Crystal	Case	Method	Remark	Result
amorphous In-Zn-O with In:Zn = 1:5	Zn atom (bonded to 4 O; 2.55 Å from the defect) at interstitial H (charge +1; as a hydroxyl; nearest metals Zn at 2.4 Å, Zn at 2.5 Å, Zn at 2.5 Å, Zn at 2.6 Å and In at 2.7 Å)	HSE06 on r2SCAN geometries	such values missed their lab check; a learned potential made the glass	C_Q(⁶⁷Zn) -16.0 MHz
amorphous Ga-Zn-O with Ga:Zn = 1:2	Zn atom (with a share of the trapped electrons; neighbours O at 1.96, 2.00 and 2.17 Å; nearest metal Ga at 2.47 Å; 1.97 Å from the defect) at an O vacancy (charge 0; the missing O was bonded to 1 Ga and 3 Zn; nearest metals Ga at 1.4 Å, Zn at 2.0 Å, Zn at 2.4 Å, Zn at 2.5 Å and Ga at 3.4 Å)	DFT-r2SCAN	such values missed their lab check; a learned potential made the glass; includes a lasting rearrangement of the glass	C_Q(⁶⁷Zn) 20.8 MHz; asymmetry η_Q of the quadrupole coupling tensor 0.53